Calculations on In₃AlAs₃Sb in Pm with r2SCAN meta-GGA yield a density of 5.211 g/cm³, a mean distance to the nearest neighbour of 2.586 Å, a lattice constant a of 7.481 Å, a lattice constant b of 4.318 Å, a lattice constant c of 7.509 Å and a β of the conventional cell of 109.4 °. Calculations on the cadmium mercury zinc selenide Cd₂HgZnSe₄ in I4̄ with r2SCAN meta-GGA yield a density of 6.127 g/cm³, a mean distance to the nearest neighbour of 2.537 Å, a lattice constant a of 6.028 Å, a lattice constant c of 12.03 Å, a mean distance from Hg to its 4 nearest neighbours of 2.672 Å and a mean distance from Cd to its 4 nearest neighbours of 2.655 Å. Calculations on Li3H2F in P-3m1 with r2SCAN meta-GGA yield a density of 1.441 g/cm³, a mean distance to the nearest neighbour of 1.997 Å, a lattice constant a of 2.827 Å, a lattice constant c of 6.966 Å and a mean distance from the Li site to its 6 nearest neighbours of 2.003 Å. Calculations on Cr2GaC in R3m with r2SCAN meta-GGA yield a density of 7.090 g/cm³, a mean distance to the nearest neighbour of 2.118 Å, a lattice constant a of 2.836 Å, a lattice constant c of 18.74 Å and a mean distance from the Cr site to its 3 nearest neighbours of 1.952 Å. In the lab, Cr2GaC (P63/mmc) shows a density of 6.81 g/cm³ (theoretical density from lattice parameters). Calculations on Sc2ZrGaO in P4/mmm with r2SCAN meta-GGA yield a density of 5.336 g/cm³, a mean distance to the nearest neighbour of 2.340 Å, a lattice constant a of 4.270 Å, a lattice constant c of 4.554 Å and a mean distance from the O site to its 6 nearest neighbours of 2.182 Å. Calculations on CoAgGaSe₂S in P1 with HSE06 hybrid DFT (remark: not the ground state) yield a density of 5.102 g/cm³, a mean distance to the nearest neighbour of 2.374 Å, a lattice constant a of 6.946 Å, a lattice constant b of 6.976 Å, a lattice constant c of 7.050 Å and a mean distance from the Co site to its 4 nearest neighbours of 2.408 Å. With r2SCAN meta-GGA, we obtain for ZnInPS in R3m a density of 4.403 g/cm³, a mean distance to the nearest neighbour of 2.402 Å, a lattice constant a of 4.033 Å, a lattice constant c of 19.54 Å and a mean distance from the In site to its 4 nearest neighbours of 2.502 Å. Calculations on the strontium scandium aluminum oxide Sr₂ScAlO₆ in Fm3̄m with r2SCAN meta-GGA yield a density of 4.654 g/cm³, a mean distance to the nearest neighbour of 2.078 Å, a lattice constant a of 7.883 Å and a mean distance from the Sc site to its 6 nearest neighbours of 2.064 Å. Calculations on intermetallic CrReNi₈ in P4/m with r2SCAN meta-GGA yield a density of 10.85 g/cm³, a mean distance to the nearest neighbour of 2.460 Å, a lattice constant a of 5.568 Å, a lattice constant c of 3.493 Å and a mean distance from the Re site to its 12 nearest neighbours of 2.495 Å. Calculations on the magnesium tantalum nitride Mg₃TaN₃ in Cmcm with r2SCAN meta-GGA yield a density of 5.361 g/cm³, a mean distance to the nearest neighbour of 2.024 Å, a lattice constant a of 7.817 Å, a lattice constant b of 10.60 Å, a lattice constant c of 4.426 Å and a mean distance from the Mg site to its first shell of neighbours of 2.209 Å. Calculations on Hf2CSi in P63/mmc with r2SCAN meta-GGA yield a density of 10.67 g/cm³, a mean distance to the nearest neighbour of 2.406 Å, a lattice constant a of 3.269 Å, a lattice constant c of 13.36 Å and a mean distance from the Hf site to its 3 nearest neighbours of 2.275 Å. With r2SCAN meta-GGA, we obtain for the strontium lanthanum silver fluoride Sr₂LaAgF₈ in I4/mmm a density of 4.935 g/cm³, a mean distance to the nearest neighbour of 2.456 Å, a lattice constant a of 5.792 Å, a lattice constant c of 11.51 Å and a mean distance from the Sr site to its 8 nearest neighbours of 2.502 Å. With r2SCAN meta-GGA, we obtain for the lithium vanadium oxide LiVO₂ in P6₃/mmc a density of 4.623 g/cm³, a mean distance to the nearest neighbour of 2.002 Å, a lattice constant a of 2.721 Å, a lattice constant c of 10.07 Å and a mean distance from the V site to its 6 nearest neighbours of 1.990 Å. Experimentally, LiVO2 (R-3m) has a density of 4.4 g/cm³. With r²SCAN+rVV10, we obtain for SrCa2SiCl2 in Immm a density of 2.682 g/cm³, a mean distance to the nearest neighbour of 2.947 Å, a lattice constant a of 4.269 Å, a lattice constant b of 6.021 Å, a lattice constant c of 12.85 Å and a mean distance from the Ca site to its 2 nearest neighbours of 2.864 Å. With r2SCAN meta-GGA, we obtain for the magnesium cadmium zinc selenide MgCd₂Zn₂Se₅ in R3m a density of 4.985 g/cm³, a mean distance to the nearest neighbour of 2.525 Å, a lattice constant a of 4.165 Å, a lattice constant c of 51.55 Å and a mean distance from the Se site to its 4 nearest neighbours of 2.562 Å. Calculations on GaAl₂BSb₄ in Pm with r2SCAN meta-GGA yield a density of 4.921 g/cm³, a mean distance to the nearest neighbour of 2.485 Å, a lattice constant a of 5.969 Å, a lattice constant b of 4.174 Å, a lattice constant c of 8.419 Å and a β of the conventional cell of 90.11 °. With r2SCAN meta-GGA, we obtain for CdMgSSe in R3m a density of 3.998 g/cm³, a mean distance to the nearest neighbour of 2.517 Å, a lattice constant a of 4.175 Å, a lattice constant c of 40.90 Å and a mean distance from the Mg site to its 4 nearest neighbours of 2.515 Å. Calculations on AlGaO2Cl2 in Pmm2 with HSE06+D3 yield a density of 3.520 g/cm³, a mean distance to the nearest neighbour of 2.035 Å, a lattice constant a of 3.191 Å, a lattice constant b of 3.667 Å, a lattice constant c of 8.048 Å and a mean distance from the Ga site to its 6 nearest neighbours of 2.101 Å. Calculations on Cs₂La₂ZnCdS₆ in Amm2 with r2SCAN meta-GGA yield a density of 4.100 g/cm³, a mean distance to the nearest neighbour of 2.704 Å, a lattice constant a of 11.22 Å, a lattice constant b of 4.267 Å, a lattice constant c of 15.45 Å and a mean distance from the S site to its first shell of neighbours of 2.582 Å. With r2SCAN meta-GGA, we obtain for the vanadium tungsten niobium silicide VW₂NbSi₄ in Pmm2 a density of 8.797 g/cm³, a mean distance to the nearest neighbour of 2.517 Å, a lattice constant a of 3.153 Å, a lattice constant b of 7.388 Å, a lattice constant c of 5.055 Å and a mean distance from the V site to its 12 nearest neighbours of 2.765 Å. Calculations on the silver germanide Ag₃Ge in Pm3̄m with r2SCAN meta-GGA yield a density of 9.490 g/cm³, a mean distance to the nearest neighbour of 2.905 Å, a lattice constant a of 4.108 Å and a mean distance from the Ag site to its 12 nearest neighbours of 2.905 Å. With rVV10, we obtain for CuC₂As₃ in Cmcm a density of 5.147 g/cm³, a mean distance to the nearest neighbour of 1.984 Å, a lattice constant a of 3.021 Å, a lattice constant b of 7.246 Å, a lattice constant c of 18.41 Å and a mean distance from the As site to its first shell of neighbours of 1.913 Å. Calculations on Zr5Li in P4/mmm with r2SCAN meta-GGA yield a density of 5.708 g/cm³, a mean distance to the nearest neighbour of 3.128 Å, a lattice constant a of 3.207 Å, a lattice constant c of 13.10 Å and a mean distance from the Li site to its 12 nearest neighbours of 3.136 Å. With HSE06 hybrid DFT, we obtain for ordered Cs₀.₅Na₀.₅Cl in P4/nmm a density of 2.775 g/cm³, a mean distance to the nearest neighbour of 2.868 Å, a lattice constant a of 5.176 Å, a lattice constant c of 10.13 Å and a mean distance from the Na site to its 5 nearest neighbours of 2.714 Å.